{"compound": "Ga₃P₂As", "space_group": "Cm", "system": "(010) face, slab thickness = 11.7 Å", "method": "PBE+D3(BJ)", "ionization potential [eV]": 5.18}
{"compound": "alpha-quartz BeF₂", "space_group": "P3₁21", "system": "(0001) face, slab thickness = 5.3 Å", "method": "LDA", "ionization potential [eV]": 9.14}
{"compound": "Li3As", "space_group": "P6/mmm", "system": "(11-20) surface, 4.5 Å film", "method": "r2SCAN+D3(BJ)", "ionization potential [eV]": 3.47}
{"compound": "diamond cubic Si", "system": "(111) face, film thickness: 9.4 Å, termination: H", "method": "r²SCAN", "ionization potential [eV]": 4.96}
{"compound": "MgTe3", "space_group": "P-421m", "system": "(100) surface, 3.9 Å film", "method": "GGA-PBEsol", "ionization potential [eV]": 4.88}
{"compound": "HfTiO4", "space_group": "P-421m", "system": "(001) surface, 12.3 Å film", "method": "GGA-PBEsol", "ionization potential [eV]": 5.39}
{"compound": "ScPO4", "space_group": "I-4", "system": "(100) surface, 14.3 Å film", "method": "PBE0", "ionization potential [eV]": 8.34}
{"compound": "Ga₂TeS", "system": "free-standing 2D crystal", "method": "GGA-PBE", "remark": "doubtful", "ionization potential [eV]": 4.92}
{"compound": "Al3BAs4", "space_group": "R3m", "system": "(11-20) surface, 5.8 Å film", "method": "GGA-PBE", "ionization potential [eV]": 4.50}
{"compound": "PtPdSe4", "space_group": "P21/c", "system": "(010) surface, 11.8 Å film", "method": "GGA-PBEsol", "ionization potential [eV]": 4.60}
{"compound": "HfSiO₄", "space_group": "Cmmm", "system": "(010) face, slab thickness = 13.0 Å", "method": "r2SCANh", "ionization potential [eV]": 8.14}
{"compound": "C", "space_group": "Fd-3m", "system": "(111) face, film thickness: 4.1 Å, termination: H", "method": "GGA-PBE", "ionization potential [eV]": 4.09}
{"compound": "wurtzite SiC", "system": "(10-10) face, film thickness: 5.4 Å, termination: H", "method": "HSE06@PBE", "ionization potential [eV]": 5.68}
{"compound": "In₃AlGa₂S₃Se₃", "space_group": "Cm", "system": "free-standing 2D crystal, layer count 1", "method": "PBE0@PBE", "remark": "doubtful", "ionization potential [eV]": 6.52}
{"compound": "argutite (GeO₂)", "system": "(100) face, slab thickness = 15.6 Å", "method": "LDA", "ionization potential [eV]": 8.50}
{"compound": "Si₃C", "space_group": "P3m1", "system": "(11-20) face, slab thickness = 3.4 Å", "method": "GGA-PBEsol", "ionization potential [eV]": 4.63}